DFT results

Task: estimate the r2SCAN result for the (110) face of Al4Cu3Co (P4/mmm, tetragonal) (film thickness 8.2 Å).
Answer: mean NN distance 2.503 Å, film thickness (nucleus to nucleus) 6.332 Å and separation of the closest pair of atoms 2.431 Å

Q: What does HSE06 give for a neutral C antisite on the Si site in Mn2Sc2CSi2 (I4/mmm, tetragonal) (supercell of 35 atoms)?
A: The D(E) averaged from about 0.4 eV below to about 0.4 eV above E_F is 0.369 states/eV per atom, the spin polarization near the Fermi level is 4.06 %, the net spin magnetization integrated over the cell is 39.69 μB and the highest spin magnetic moment among all atomic sites is 3.255 μB.

Task: estimate the r2SCAN result for a P-on-N substitution in In2V4CN (P-3m1, trigonal) (1-in-4 replacement).
Answer: lattice parameter along the a axis 3.075 Å, lattice constant c 13.34 Å, average bond length at the dopant site (6 nearest neighbors) 2.228 Å and ΔV/V (per-atom volumes) 4.039 %

Q: What does HSE06 give for Al6NAsSb4 (C2, monoclinic)?
A: The formation enthalpy is -0.31 eV per atom.

Task: estimate the PBEsol result for TaNbP2 (Pc).
Answer: computed E_LUMO − E_HOMO 0.000 eV

Task: estimate the HISS result for the (100) surface of Ba2OHI (C2/m) (6.1 Å film).
Answer: valence band maximum below the vacuum level 5.86 eV

Q: What does PBEsol give for a neutral Ni vacancy in La2NiZnO6 (C2/m) (40-atom cell) (remark: doubtful: the moment doesn't fit the electron count, so bands are partly filled on this k-mesh)?
A: The net spin magnetization integrated over the cell is 1.553 μB and the highest spin magnetic moment among all atomic sites is 0.220 μB.

Q: What does r2SCAN give for Pt3NiCo4W4Ti4 (Immm, orthorhombic)?
A: The D(E) averaged from about 0.4 eV below to about 0.4 eV above E_F is 0.862 states/eV per atom and the enthalpy of mixing ΔH_mix from the Pmmm end members TiWCoPt and TiWCoNi is 5.728 meV per atom.

Q: What does r2SCAN give for an O-on-S substitution in In2Ag2STe3 (C2, monoclinic) (1-in-4 replacement)?
A: The computed largest E_g near the Fermi energy is 0.422 eV and the computed E_LUMO − E_HOMO is 0.422 eV.

Task: estimate the SevenNet-0 (machine-learned potential) result for LiNaSeO4 (I-4, tetragonal).
Answer: bulk elastic modulus 31 GPa

Task: estimate the GAM result for the (001) face of HgSe (Pmmn, orthorhombic) (film thickness 6.4 Å).
Answer: valence band maximum below the vacuum level 4.68 eV
Experimentally, HgSe (F-43m) has an ionisation energy of 5.8 eV (photoelectric threshold).

Task: estimate the r2SCAN result for Co4Zr3Mg (C2/m, monoclinic).
Answer: lattice parameter along the a axis 7.723 Å, unit cell dimension b 4.451 Å, lattice constant c 7.737 Å, ρ 7.071 g/cc, mean NN distance 2.689 Å and average distance from Co to its 8 nearest neighbors 2.733 Å

Q: What does r2SCAN give for IrIn3 (Pnma)?
A: The D(E) averaged from about 0.4 eV below to about 0.4 eV above E_F is 0.359 states/eV per atom.

Q: What does PBEsol give for MoNbW6Ta2 (Amm2, orthorhombic)?
A: The volume is 16.1 Å³/atom.

Task: estimate the HSE06 result for a Sn-on-Al substitution in AlAu2Pd2 (I4/mmm, tetragonal) (1-in-5 replacement).
Answer: substitutional energy 1.43 eV

Q: What does PET-OMat-S (machine-learned potential) give for the (110) face of HfTiCN (P4/mmm, tetragonal) (film thickness 11.0 Å)?
A: The surface energy per unit area is 1.31 J m-2.

Task: estimate the PBEsol+DMFT result for a Hf-on-vanadium substitution in D022 Al3V (1-in-9 replacement).
Answer: largest screened d-shell local moment in the paramagnetic phase 0.218 μB and largest equal-time local magnetic moment of any d shell 1.870 μB

Q: What does HISS give for the (101) face of Zn5Sc4Ca (P4/mmm, tetragonal) (film thickness 9.9 Å)?
A: The D(E) averaged from about 0.2 eV below to about 0.2 eV above E_F is 0.557 states/eV per atom.

Q: What does r2SCAN give for a Hg-on-Ag substitution in AgPtF4 (Fmmm, orthorhombic) (1-in-4 replacement)?
A: The D(E) averaged from about 0.4 eV below to about 0.4 eV above E_F is 0.947 states/eV per atom.

Task: estimate the PBEsol+DMFT result for a neutral W monovacancy in W4VO12 (I4/mmm, tetragonal) (supercell of 34 atoms).
Answer: largest screened d-shell local moment in the paramagnetic phase 0.208 μB and largest equal-time local magnetic moment of any d shell 1.519 μB

Task: estimate the PBEsol result for HgCd2O3 (R-3m, rhombohedral) (remark: without LO-TO splitting).
Answer: ω_max(Γ) 646 cm^-1

Task: estimate the vdW-DF3-opt2 result for the (100) face of NiIr4 (I4/m, tetragonal) (film thickness 14.9 Å).
Answer: D(E) averaged from about 0.2 eV below to about 0.2 eV above E_F 1.306 states/eV per atom

Task: estimate the PBEsol result for the (100) face of Ir2TiScLa (I-4m2, tetragonal) (film thickness 8.5 Å).
Answer: D(E) averaged from about 0.2 eV below to about 0.2 eV above E_F 0.972 states/eV per atom

Task: estimate the r²SCAN+rVV10 result for a neutral Fe monovacancy (site 1 of 6) in GaFe14Ge (Cmmm, orthorhombic) (32-atom supercell, referenced to the pure elements).
Answer: E_form 2.18 eV

Q: What does r2SCAN give for Cd substituting for In in Pt2InS3 (P-3m1) (16.7% Cd)?
A: The D(E) averaged from about 0.4 eV below to about 0.4 eV above E_F is 0.272 states/eV per atom.

Task: estimate the LDA result for an In-on-Ga substitution in Ga2MnBaGe (P2/m, monoclinic) (1-in-12 replacement).
Answer: D(E) averaged from about 0.4 eV below to about 0.4 eV above E_F 0.412 states/eV per atom

Q: What does LDA give for Mo3Ti5 (Pmm2, orthorhombic)?
A: The D(E) averaged from about 0.4 eV below to about 0.4 eV above E_F is 1.468 states/eV per atom.

Q: What does r²SCAN+SOC give for a neutral Zn antisite on the Zr site in Zn2ZrSc (P4/mmm, tetragonal) (supercell of 32 atoms)?
A: The D(E) averaged from about 0.4 eV below to about 0.4 eV above E_F is 0.695 states/eV per atom.

Q: What does r²SCAN+SOC give for the (100) face of Ag3Pd (Pmmn, orthorhombic) (film thickness 11.6 Å)?
A: The vacuum work function is 4.55 eV.

Task: estimate the HSE06 result for VYN2 (P6_3/mmc, hexagonal).
Answer: computed largest E_g near the Fermi energy 0.324 eV and computed E_LUMO − E_HOMO 0.324 eV

Q: What does r2SCAN give for Ba2Pt3CuGe4 (P-4m2)?
A: The lattice parameter along the a axis is 4.519 Å and the lattice constant c is 10.14 Å.

Q: What does PBEsol+DMFT give for CrSb3S8 (R-3m, rhombohedral)?
A: The computed band gap E_g is 0.00 eV.